Relaxed structures from a DFT study of the aqueous cleavage of the Y-O bond of Y(OH)F(H2O)-OY(OH)2(H2O) (a cluster model of Y2O3) by OH⁻; 3 further explicit waters, hydrolysis

They can include metastable forms and fragments. Learned potentials proposed many of the starting structures.

The products' complex (1 F, 14 H, 10 O and 2 Y atoms, charge -1, singlet), relaxed in B3LYP-D4 in a continuum of water:
27
pbc="F F F"
O 2.111 0.308 0.797
Y 1.539 -1.26 -0.682
O 2.784 -2.924 -0.067
O -0.167 -1.854 0.95
O -0.37 -0.038 -1.532
Y -1.806 1.986 0.928
O 0.174 1.319 2.089
O -2.127 3.204 2.723
F -3.631 2.584 -0.006
O 2.721 -0.531 -2.363
O 0.299 -2.921 -2.031
O -0.469 2.511 -0.768
O -2.136 -0.211 0.608
H 2.729 0.999 0.525
H 2.667 -3.866 0.105
H 0.123 -1.835 1.874
H -0.981 -1.24 0.895
H -0.183 -2.578 -2.8
H -0.302 0.956 -1.381
H -1.144 -0.267 -0.963
H -2.912 3.75 2.862
H 0.527 1.894 2.783
H 0.811 -3.676 -2.364
H -0.773 3.123 -1.452
H 2.543 0.256 -2.893
H -3.014 -0.616 0.585
H 0.988 0.927 1.577
